At the r2SCAN+rVV10 level, Cs2HgZn2Se4 (No. 12) shows a splitting of the top two valence bands of 0.73 eV.
According to r2SCAN, BaCaMnTe3 (No. 63) has a mean Mn spin magnetic moment including the spin polarization it induces of 4.92 Bohr magnetons.
According to r2SCAN, MnNiPdAl (No. 216) (remark: elastically unstable) has a density of 7.69 g/cm³.
According to r2SCAN+rVV10, K2SiSeS2 (No. 12) has an average volume of potassium atoms by Bader partitioning of 22.1 Å³, an average volume of silicon atoms by Bader partitioning of 6.6 Å³, an average volume of selenium atoms by Bader partitioning of 43.8 Å³ and an average volume of sulfur atoms by Bader partitioning of 36.5 Å³.
According to r2SCAN, LuFe2Si2 (I4/mmm) has a real part ε1 of the complex permittivity for 633 nm light of 1.3 and an ε2 at 633 nm of 15.
At the r2SCAN+rVV10 level, La8As3PTe4 (No. 166) shows a Bader partial charge averaged over La sites of 1.59 e, a Bader partial charge averaged over As sites of -1.81 e, a Bader partial charge averaged over P sites of -1.89 e and a Bader partial charge averaged over Te sites of -1.35 e.
At the r2SCAN level, PdAg4Au4 (No. 139) shows a Bader partial charge averaged over Pd sites of 0.00 e, a Bader partial charge averaged over Ag sites of 0.18 e and a Bader partial charge averaged over Au sites of -0.18 e.
At the HSE06 level, Bi2SbS4Cl (C2/m) shows a calculated direct band gap of 1.01 eV, a calculated Eg^SOC of 0.13 eV and a calculated smallest same-k valence-to-conduction gap with SOC of 0.64 eV.